At the RPBE level, a (001) slab of Mo$_2$CoAs$_3$ [No. 11] shows an adsorption energy of whole H2 in RPBE of -0.24 eV.

At the RPBE level, a (131) slab of ThCoGe$_2$ [No. 63] shows an adsorption energy of whole H2 in RPBE of -0.10 eV.